[LC-ωPBE-D3(BJ)/SMD//B3LYP-D4] SiGe oxide etching by OH⁻(aq) (cluster Ge(OH)2F-OSiH3, Ge-O bond broken), with 3 extra explicit water molecules and 1 M etchant, via an associative route (remark: this method missed its lab check): Gibbs free energy of the first intermediate (adduct) relative to the separated reactants at 25 °C = 2.0 kJ/mol, Gibbs free energy of the second transition state (H transfer) relative to the separated reactants at 25 °C = 11.1 kJ/mol, relative free energy at 25 °C of the adduct formed as the second intermediate, with the sum of the isolated reactants set to zero = 8.6 kJ/mol, ΔG(INT3, adduct) vs. separated reactants at 25 °C = -55.4 kJ/mol, G_rel of the 4th TS (Ge–O bond-breaking step, 25 °C, separated reactants as reference) = -5.6 kJ/mol
[ωB97M-V/SMD//B3LYP-D4] cleavage of the Si–Si bond in the Si cluster model Si(SiH3)2F-SiH3 by aqueous NH2O⁻, with 3 extra explicit water molecules and 1 M etchant, via an associative route (remark: this method missed its lab check): Gibbs free energy of the first intermediate (adduct) relative to the separated reactants at 25 °C = -22.3 kJ/mol, free energy of the second transition state (formation of the Si–O bond) relative to the isolated reactants at 25 °C = 0.9 kJ/mol, relative free energy at 25 °C of the adduct formed as the second intermediate, with the sum of the isolated reactants set to zero = -7.6 kJ/mol, relative Gibbs energy of transition state 3 (separated reactants = 0), Si–Si bond cleavage, 25 °C = 23.2 kJ/mol, Gibbs free energy of intermediate 3 (bond cleaved, new group on the central atom) relative to the separated reactants at 25 °C = -10.1 kJ/mol, Gibbs free energy of the fourth transition state (H transfer) relative to the separated reactants at 25 °C = -4.9 kJ/mol
[PBE0-D3(BJ)/SMD//B3LYP-D4] the aqueous cleavage of the Si-As bond of SiF3-AsH2 (a cluster model of arsenic-doped silicon) by HF2⁻, 3 further explicit waters, etchant at 1 mol/L, associative path (remark: this method missed its lab check): Gibbs free energy of the first intermediate (adduct) relative to the separated reactants at 25 °C = -6.4 kJ/mol, relative Gibbs energy of TS2 (Si-F formation and H transfer, 25 °C, separated reactants = 0) = 18.1 kJ/mol, relative free energy at 25 °C of the adduct formed as the second intermediate, with the sum of the isolated reactants set to zero = 0.9 kJ/mol, free-energy change from the separated reactants to the third transition state at 25 °C (breaking of the Si-As bond and transfer of 2 H) = 6.2 kJ/mol, relative free energy of the product complex (PC) at 25 °C, with the sum of the isolated reactants set to zero = -97.2 kJ/mol
[r2SCAN-D4/SMD//B3LYP-D4] wet-etch step in which aqueous OH⁻ breaks the Si-Ge bond of the SiGe cluster model SiF3-Ge(GeH3)3, with 3 extra explicit water molecules and 1 M etchant, via an associative route (remark: this method missed its lab check): Gibbs free energy of the first intermediate (adduct) relative to the separated reactants at 25 °C = -65.2 kJ/mol, G_rel(TS2) at 25 °C (Si–Ge bond rupture, isolated reactants = 0) = -46.7 kJ/mol, ΔG of the second intermediate vs. separated reactants (bond broken, new group bound to the center, 25 °C) = -56.2 kJ/mol, free-energy change at 25 °C on going from the isolated reactants to the third transition state (formation of the Si-O bond) = -49.8 kJ/mol, Gibbs free energy of intermediate 3 (bond cleaved, new group on the central atom) relative to the separated reactants at 25 °C = -63.5 kJ/mol, Gibbs free energy of the fourth transition state (H transfer) relative to the separated reactants at 25 °C = -59.0 kJ/mol
[r2SCAN-D4/SMD//B3LYP-D4] hydrolytic Si–O bond scission by water alone in aqueous Si(OH)3-OSn(OH)3 (a molecular model of tin silicate), extra explicit H2O: 3, medium: pure water, mechanism: associative (remark: this method missed its lab check; includes the metal's uptake of water; the metal may hold too few waters; forms with a further bridge, which can be much lower, were left out): Gibbs free energy of the first intermediate (adduct) relative to the separated reactants at 25 °C = 10.4 kJ/mol, Gibbs free energy of the second transition state (H transfer) relative to the separated reactants at 25 °C = 3.1 kJ/mol, relative free energy at 25 °C of the adduct formed as the second intermediate, with the sum of the isolated reactants set to zero = -6.4 kJ/mol, ΔG(separated reactants → Si-O cleavage TS3) at 25 °C = 1.1 kJ/mol
[r2SCAN-D4/SMD//B3LYP-D4] the aqueous cleavage of the Ga-P bond of GaCl2(H2O)-PH2 (a cluster model of GaP) by HBr, 3 further explicit waters, etchant at 1 mol/L, its parts already together, a path on which the metal first binds the new group (remark: this method missed its lab check; includes the metal's uptake of water; the metal may hold too few waters): Gibbs free energy of Int-1 referenced to reactants at infinite separation, bond whole, no new group besides water on the metal, T = 25 °C = -4.2 kJ/mol
[ωB97M-V/SMD//B3LYP-D4] the aqueous oxidation of the Cd-Se bond of Cd(OH)(H2O)2-SeH (a cluster model of CdSe) by Br2, 3 further explicit waters, etchant at 1 mol/L, multistep oxidation (remark: this method missed its lab check; a structure keeps a stray imaginary mode; includes the metal's uptake of water; the metal may hold too few waters): Gibbs free energy of Int-1 referenced to reactants at infinite separation, bond whole, no new group besides water on the metal, T = 25 °C = -55.9 kJ/mol
[PBE0-D3(BJ)/SMD//B3LYP-D4] Si-Si bond cleavage in SiF3-SiH(SiH3)2 (a cluster model of silicon) by F⁻ in aqueous solution, with 3 extra explicit water molecules and 1 M etchant, via an associative route (remark: this method missed its lab check): Gibbs free energy of the first intermediate (adduct) relative to the separated reactants at 25 °C = -22.7 kJ/mol, free energy of the second transition state (formation of the Si–O bond) relative to the isolated reactants at 25 °C = 1.9 kJ/mol, relative free energy at 25 °C of the adduct formed as the second intermediate, with the sum of the isolated reactants set to zero = -4.4 kJ/mol, relative Gibbs energy of transition state 3 (separated reactants = 0), Si–Si bond cleavage, 25 °C = 35.4 kJ/mol, Gibbs free energy of intermediate 3 (bond cleaved, new group on the central atom) relative to the separated reactants at 25 °C = 10.0 kJ/mol, relative free energy of the product complex (PC) at 25 °C, with the sum of the isolated reactants set to zero = -102.4 kJ/mol
[ωB97M-V/C-PCM//B3LYP-D4] reaction of F⁻ with SiF3-CH2Cl in water that breaks the Si-C bond (cluster model of an as-made or post-plasma low-k film), with 3 extra explicit water molecules and 1 M etchant, via an associative route (remark: this method missed its lab check): Gibbs free energy of the first intermediate (adduct) relative to the separated reactants at 25 °C = -32.0 kJ/mol, free energy of the second transition state (formation of the Si–O bond) relative to the isolated reactants at 25 °C = -17.5 kJ/mol, relative free energy at 25 °C of the adduct formed as the second intermediate, with the sum of the isolated reactants set to zero = -22.5 kJ/mol, G_rel(TS3) referenced to separated reactants, Si-C bond cleavage plus H transfer, 25 °C = 78.2 kJ/mol, relative free energy of the product complex (PC) at 25 °C, with the sum of the isolated reactants set to zero = -139.4 kJ/mol